DFT (PBE) run on ScSbTe (Cmcm) finished: total magnetic moment per atom = 0.0 Bohr magnetons per atom
r2SCAN meta-GGA run on SrTe3O8 (P42/m) finished: total magnetic moment per atom = 0.0 Bohr magnetons per atom